First-principles data

MgLa$_3$C$_4$ [No. 12]; r2SCAN; bulk elastic modulus: 76 GPa
Mo$_2$W$_3$Nb$_2$ [No. 12]; r2SCAN; bulk elastic modulus: 262 GPa
LaPtZn2Ga [Imm2]; r2SCAN; bulk elastic modulus: 94 GPa
Ba3Pt2Sb3 [Cmcm]; r2SCAN+rVV10; bulk elastic modulus: 50 GPa